First-principles data

## As4 La2 Mn1 Pt3 (P-4m2), neutral vacancy on the As sublattice (V_{As}) (site 2 of 3), 30-atom simulation cell, with respect to the elemental phases
DFT-r2SCAN results
remark: not the ground state; doubtful: it includes the strain energy of another functional's geometry
formation energy: 0.28 eV

## Cu2 Lu1 Si2 (100) surface (I4/mmm), 7.7 Å thick
DFT-PBEsol results
surface energy: 1.90 J/m²

## Mg2Au (Pnma), neutral Au-on-Mg antisite (site 1 of 2), 24-atom cell, Au-rich
DFT-r2SCAN results
formation energy: -0.92 eV

## Cr1 O2 Sn1 (R-3m), S at the O position (S_{O}), site fraction 1/14
r2SCAN+rVV10 results
density of states within about 0.4 eV of the Fermi level: 0.123 states/eV per atom
spin polarisation near the Fermi level: 2.72 %
net spin moment of the cell: 20.71 μB
largest spin moment on one atom: 2.620 μB

## Sc2Co3Ga (P63/mmc)
DFT-PBEsol results
remark: doubtful: it relaxed to a cell whose proportions differ from the given one's by over 8%
magnetic moment: 0.05 μB per atom

## L12 Pt3Al, Sn at the Al position (Sn_{Al}), site fraction 1/8
r2SCAN+SOC results
remark: doubtful: it includes the strain energy of another functional's geometry
substitution energy: 1.40 eV

## Al1 Zn7 (Fm-3m), neutral vacancy on the Zn sublattice (V_{Zn}) (next to 12 Zn), periodic cell with 32 atoms
DFT-r2SCAN results
density of states within about 0.4 eV of the Fermi level: 0.283 states/eV per atom

## As2 Be1 Cs4 (R-3m)
PET-OMAD-S (machine-learned potential) results
volume: 41.1 Å³ per atom